Simulation summary

Calculations on PdZn4 (Immm) with DFT (r2SCAN) yield a K_0 of 115 GPa. Calculations on RuVCoGa (F-43m) with MACE-MPA-0 (machine-learned potential) yield a K_0 of 212 GPa. Calculations on IrSbS (P2₁/c) with PET-MAD-S 1.6 (machine-learned potential) yield a K_0 of 129 GPa. With PET-OMat-S (machine-learned potential), we obtain for Ti3Mg5 (Pmmm) a K_0 of 55 GPa. Calculations on Sr₂NiSi₃ (P-62m) with PET-OMat-S (machine-learned potential) yield a K_0 of 53 GPa. Calculations on KTaO₃ (Cmmm) with DFT (PBEsol) yield a K_0 of 141 GPa. Measurements on KTaO3 (cubic perovskite, Pm-3m) find a bulk modulus of 235 GPa (adiabatic). Calculations on TiV3In2B2 (P3m1) with SevenNet-0 (machine-learned potential) yield a K_0 of 117 GPa. Calculations on Fe₇Pd (I4/mmm) with DFT (r2SCAN) yield a K_0 of 180 GPa. Calculations on Ni8As2P (C2/m) with DFT (PBEsol) yield a K_0 of 203 GPa. With DFT-LDA, we obtain for Nb₂MnFeIr₂Al₂ (P-4m2) a K_0 of 251 GPa. With hybrid DFT (HSE06), we obtain for Mg2SnSe4 (I-42m) a K_0 of 26 GPa. Calculations on TaCo₄Au (F-43m) with DFT (PBEsol) yield a K_0 of 244 GPa.